Calculated properties

PET-OMat-S (machine-learned potential) run on Ti₂ZrMoSe₃S₅ [Cm, No. 8] (remark: doubtful: it includes the strain energy of another functional's geometry) finished: enthalpy of mixing ΔH_mix from the C2/m end members Ti₂ZrMoSe₈ and Ti₂ZrMoS₈ = -2.089 meV atom⁻¹